Simulation summary

| formula | symmetry | system | method | remark | result |
|---|---|---|---|---|---|
| clean amorphous HfO2 after replacing O with 2 Cl at 5.0 nm⁻² | - | recoil ejection of HfCl3 from the surface, centre-of-mass kick of 2.429 eV on HfCl3 along the outward normal, anchored by 1 Hf-O and 2 Hf-Cl bonds, Hf lying 1.94 Å under the highest atom, 1.19 nm² cell, 0 K, one trajectory | r²SCAN molecular dynamics | may be off, as the trajectory didn't conserve energy well; a learned potential made the glass | HfCl4 exit angle relative to the normal as it clears the surface 47 degrees; lateral kinetic energy of HfCl4 as it clears the surface 0.20 eV; rotational and vibrational kinetic energy of HfCl4 on leaving the surface 0.15 eV; Ek(slab) when the HfCl4 gets clear of the surface 0.30 eV; maximum substrate atom displacement at the moment of HfCl4 escape 0.65 Å |
| aluminium nitride | - | Re_Al, charge +2, spin 1, about C3v symmetry, nucleus: N with 4 Al at 1.87 to 1.90 Å, 3.72 Å from the atom with the most spin, mean of 6 alike | r²SCAN on HSE06 geometries | - | ¹⁴N nuclear quadrupole coupling constant 0.05 MHz; N↑ − N↓ in the atom's Voronoi cell 0.004 electrons |
| the reaction Ru(acac)3* → Ru(acac)2* + acac* on Ru(10-15) precovered with 10.6 B per nm² | - | 1.69 nm² cell, acac: acetylacetonate | harmonic transition-state theory on optB88-vdW//rev-vdW-DF2 | the same calculation in rev-vdW-DF2 missed its lab check on clean surfaces' barriers; the surface itself rearranges; the program warned about an electronic state; the search may have missed a lower arrangement of the layer; DFT didn't follow the whole path; may be too fast, as any rise to the separated fragments isn't counted | log10 k_fwd (s⁻¹) at 200 °C 6.7; log10 k_fwd (s⁻¹) at 300 °C 8.0; log10 k_fwd (s⁻¹) at 400 °C 8.9 |
| α-quartz SiO2 | P3221 | Hf on Si's site next to interstitial O, charge +2, spin 1, about C1 symmetry, nucleus: Si with 4 O at 1.56 to 1.90 Å, 2.73 Å from the atom with the most spin | DFT-HSE06 | the isotropic part lacks core polarization | ²⁹Si HFC Axx (principal value of smallest magnitude) -9.39 MHz; ²⁹Si principal hyperfine coupling constant (intermediate in magnitude) -9.52 MHz; largest-magnitude principal value of the ²⁹Si hyperfine tensor -18.1 MHz |
| single Ir-for-Si substitution 2.6 Å under the mixed Si–Ti termination of Ti5Si3(0001) | - | - | r²SCAN+rVV10 on rescaled rev-vdW-DF2 geometries | the same calculation in rev-vdW-DF2 missed its lab check on pure metals; the slab may have a lower magnetic state; not fully relaxed | Ir-for-Si substitution energy vs. solid iridium and silicon 0.33 eV |
| (0001) face of hexagonal-phase La2O3 after hydroxylation, with OH at an areal density of 10.0 nm⁻² | - | Ta atom (in Cl4Ta; bonded to 4 Cl, and to O of the surface) of the adsorbed product of the step O-H* + TaCl5 → O-TaCl4* + HCl, 0.83 nm⁻² coverage | r²SCAN on r²SCAN+rVV10 geometries | one of several forms of this termination; the surface is metastable, as it has a lower form; the product may have lower forms; a little less sure, as it converged slowly | Ta Bader charge (core-hole state, incl. hole charge) 2.32 e; Bader electron gain ΔN of the adsorbate in response to core ionization (overestimates the transferred charge) 0.43 |
| the reaction Si3H8* + I* → SiH3SiH2SiH2* + HI* on Si-terminated tetragonal MoSi2(112) precovered with 5.6 I per nm² | - | 1.24 nm² cell | RPBE//rev-vdW-DF2 | the barrier may be far too high, as the path may not begin at the reactant's lowest pose; the surface itself rearranges; the layer rearranges into a higher form than its reference, and a lower one may exist; the search may have missed a lower arrangement of the layer | transition-state destabilization relative to the clean surface, both energies referenced to the gas (positive = less stable) 2.39 eV |
| the reaction Ti(NH3)CpCl* → TiCpCl* + NH3* on N/Ti-terminated TiN(100) | - | - | RPBE//rev-vdW-DF2 | this method puts whole depositions too far uphill | ΔEr (each adsorbed species calculated separately) -0.32 eV |
| the reaction Rh(hfac)(CO)2* + O* → Rh(hfac)(CO)* + CO2* on Rh(211) precovered with 5.6 O per nm² | - | 1.78 nm² cell, hfac: hexafluoroacetylacetonate | rev-vdW-DF2 | this method missed its lab check on clean surfaces' barriers; the layer rearranges into a higher form than its reference, and a lower one may exist; the barrier may be too high, as the path starts above the reactants' lowest state; the barrier may be too low, as DFT didn't follow the whole path | energy barrier measured from the isolated adsorbed reactants 1.58 eV |
| a-InGaZnO (In:Ga:Zn = 1:1:2) | - | O atom (bonded to 1 In, 2 Ga and 1 Zn; 3.10 Å from the defect) at interstitial H (charge -1; as H on metal; nearest metals Zn at 1.6 Å, Ga at 1.7 Å, Ga at 3.5 Å, In at 3.5 Å and In at 3.6 Å) | DFT-r2SCAN | not checked against measurements; a learned potential made the glass; usually not the lowest form at this charge; without the cell's charged background, about 0.2 eV higher per unit of positive charge; with the core hole its sign may differ | initial-state chemical shift of the O 1s binding energy from its mean in the defect-free film -0.26 eV; initial-state O 1s core-level binding energy shift relative to the same atom in the defect-free structure -0.46 eV |
| hafnium(IV) silicate | I41/amd | Ti_Hf–Va_O center, charge -1, spin 1/2, about Cs symmetry, nucleus: O with 1 Si at 1.62 Å, 1 Hf at 2.09 Å and 1 Ti at 2.24 Å, 2.24 Å from the atom with the most spin, mean of 2 alike | DFT-HSE06 | - | oxygen-17 hyperfine interaction tensor eigenvalue closest to zero 0.24 MHz; ¹⁷O HFC principal value Aii (second largest in magnitude) 1.90 MHz; ¹⁷O A-tensor eigenvalue of largest magnitude 2.86 MHz; core-polarization contribution to the ¹⁷O isotropic hyperfine coupling constant -0.49 MHz |
| isolated slab with 6 metal-atom layers built from bulk ferroelectric Pca21 ZrO2 in the (001) orientation | - | polar axis [001], 1×2 slab with 2 OH⁻ added to the positively poled face and 2 H⁺ to the negatively poled face, 1 Zr replaced by Mg and 1 O removed per 53 Å² cell, Mg in the outermost cation layer of the positively poled face | r²SCAN+rVV10 | this method missed its lab check; the doped film is only metastable; includes a lasting rearrangement of the host; the doped film is only metastable with the dopants in the middle; includes a rearrangement of a face with the dopants in the middle | segregation energy from the film center, negative if favorable -0.320 eV per Mg |